Si–Ge bond cleavage in SiH$_{2}$(GeH$_{3}$)-GeH$_{3}$ (a cluster model of SiGe) by NH$_{2}$O⁻ in aqueous solution, plus 3 explicit H2O, etchant conc. 1 M, proceeding associatively by ωB97M-V/C-PCM//B3LYP-D4 (remark: this method missed its lab check; the change with temperature is unreliable; ωB97M-V's barriers for Ge and SiGe are far above those from measured etch rates) → log₁₀(k$_{TST}$/s⁻¹) per bond (80 °C, [etchant] = 1 M) 4.5
the aqueous cleavage of the Si-O bond of Si(OH)2F-OSiH3 (a cluster model of SiO2) by acid hydrolysis with H3O⁺, 3 further explicit waters, etchant at 1 mol/L, associative path by ωB97M-V/C-PCM//B3LYP-D4 (remark: this method missed its lab check; the change with temperature is unreliable; probably too high, as the hydronium must stay beside the bond) → log₁₀(k$_{TST}$/s⁻¹) per bond (80 °C, [etchant] = 1 M) -3.8, log₁₀(k$_{TST}$/s⁻¹) per bond (160 °C, [etchant] = 1 M) -2.8
Ge–Cl bond cleavage in Ge(OH)$_{3}$-Cl by OH⁻ in aqueous solution, plus 3 explicit H2O, etchant conc. 1 M, proceeding associatively by r²SCAN-D4/SMD//B3LYP-D4 (remark: this method missed its lab check; the change with temperature is unreliable) → log₁₀(k$_{TST}$/s⁻¹) per bond (80 °C, [etchant] = 1 M) 8.2
the aqueous oxidation of the Ge-H bond of GeH(GeH3)2-H (a cluster model of germanium) by peracetic acid, 3 further explicit waters, etchant at 1 mol/L, one-step oxidation by r²SCAN-D4/SMD//B3LYP-D4 (remark: this method missed its lab check; the change with temperature is unreliable; B3LYP-D4 and ωB97M-V disagree, so the saddle may be misplaced; ωB97M-V's barriers for Ge and SiGe are far above those from measured etch rates) → log₁₀(k$_{TST}$/s⁻¹) per bond (80 °C, [etchant] = 1 M) 2.0
Si-O bond-breaking step in wet etching of low-k OSG (modeled by the Si(CH$_{3}$)$_{2}$F-OSiH$_{3}$ cluster) by aqueous F⁻, plus 3 explicit H2O, etchant conc. 1 M, proceeding associatively by LC-ωPBE-D3(BJ)/SMD//B3LYP-D4 (remark: this method missed its lab check; the change with temperature is unreliable) → log₁₀(k$_{TST}$/s⁻¹) per bond (80 °C, [etchant] = 1 M) -1.0
the aqueous cleavage of the Si-O bond of SiF3-OSi(OH)2F (a cluster model of SiO2) by HF2⁻, 3 further explicit waters, etchant at 1 mol/L, associative path by LC-ωPBE-D3(BJ)/SMD//B3LYP-D4 (remark: this method missed its lab check; the change with temperature is unreliable) → log₁₀(k$_{TST}$/s⁻¹) per bond (80 °C, [etchant] = 1 M) 9.0
cleavage of the Si–O bond by HF in water for the Si(OSiH$_{3}$)$_{2}$(OH)-OH cluster model of SiO$_{2}$, plus 3 explicit H2O, etchant conc. 1 M, proceeding associatively by PBE0-D3(BJ)/SMD//B3LYP-D4 (remark: this method missed its lab check; the change with temperature is unreliable) → log₁₀(k$_{TST}$/s⁻¹) per bond (80 °C, [etchant] = 1 M) 2.7
F⁻ attack on a SiH(GeH$_{3}$)F-GeH$_{3}$ cluster representing SiGe with Si–Ge bond rupture in aqueous medium, plus 3 explicit H2O, etchant conc. 1 M, proceeding associatively by ωB97M-V/C-PCM//B3LYP-D4 (remark: this method missed its lab check; the change with temperature is unreliable; ωB97M-V's barriers for Ge and SiGe are far above those from measured etch rates) → log₁₀(k$_{TST}$/s⁻¹) per bond (80 °C, [etchant] = 1 M) 5.4